{"formula": "Co₃PtN", "sg": "P4̄m2", "xc": "PBEsol+SOC", "remark": "not the ground state", "magnetic moment [μ_B/atom]": 0.00}
{"formula": "CaNi₃Si₂", "sg": "P6/mmm", "case": "under biaxial strain of -1% in the (101̄0) plane", "xc": "PBEsol", "density of states N(E) averaged over approximately EF ± 0.2 eV [states/eV per atom]": 0.617, "strain energy Es [meV/atom]": 2.681, "average in-plane stress (tensile positive) [GPa]": -3.068}
{"formula": "Co₅PdMn₂", "sg": "R3m", "xc": "SevenNet-l3i5 (machine-learned potential)", "cell volume per atom [Å^3/atom]": 11.5}
{"formula": "Ag3AsO3", "sg": "R3c", "case": "+0.75% biaxial strain in the (0001) plane", "xc": "LDA", "cell volume per atom [Å^3/atom]": 13.4}
{"formula": "Hf₃Ni₃Ge₂Si", "sg": "P6̄2m", "case": "+3.6% (101̄0) biaxial strain, out-of-plane dimension fixed", "xc": "r2SCAN", "average nearest-neighbor distance ⟨dNN⟩ [Å]": 2.565, "shortest center-to-vertex distance in the Ni coordination polyhedron [Å]": 2.479, "longest Ni bond length in the first coordination shell [Å]": 3.103}
{"formula": "ordered BaIn₂.₅Al₁.₅", "sg": "P4̄m2", "xc": "r2SCAN", "cell volume per atom [Å^3/atom]": 27.5}
{"formula": "Pt₂SnGeSe₂", "sg": "P2₁", "case": "-4.5% (001) biaxial strain, out-of-plane dimension fixed", "xc": "r2SCAN", "strain energy Es [meV/atom]": 89.61, "average in-plane stress (tensile positive) [GPa]": -17.83}
{"formula": "Na₂SrMnP₂O₈", "sg": "P3̄m1", "xc": "SevenNet-l3i5 (machine-learned potential)", "cell volume per atom [Å^3/atom]": 12.7}